Calculated properties

At the r²SCAN+rVV10 level, the reaction Ge-O + HF → Ge-F + H-O of one molecule with one Ge-O bond in a-GeO2 (reactant state with the molecule at the site, one scissile bond of 1.76 Å picked for a low-energy TS, attacked Ge centre bearing 4 O, departing O bearing 2 Ge at 110° to the scissile bond) (remark: a learned potential made the glass; other bonds change too) shows a Bader charge on the attacked Ge atom of 2.48 e, a Bader effective charge of the departing O atom of -1.26 e, a Bader effective charge of the F atom originating from the molecule of -0.77 e and a partial charge (Bader) on the transferred H of 0.76 e.
According to r²SCAN+rVV10, the reaction Ge-S + HF → Ge-F + H-S of one molecule with one Ge-S bond in a-GeS2 (in the product structure for one 2.25 Å bond of the attacked GeS4 unit, selected for low transition-state energy, the leaving S bridging 2 Ge at an angle of 104°) (remark: a learned potential made the glass; other bonds change too) has a Bader charge on the attacked Ge atom of 1.66 e, a Bader effective charge of the departing S atom of -0.42 e, a Bader effective charge of the F atom originating from the molecule of -0.74 e and a partial charge (Bader) on the transferred H of 0.21 e.